DFT results

According to TM, cesium chromium oxide (Cs3CrO8) (I-42m) has a net magnetization of 0.08 μB/atom.

At the mBEEF level, lanthanum iron zinc carbide (LaFe2Zn2C) (P4/mmm) shows a net magnetization of 0.65 μB/atom.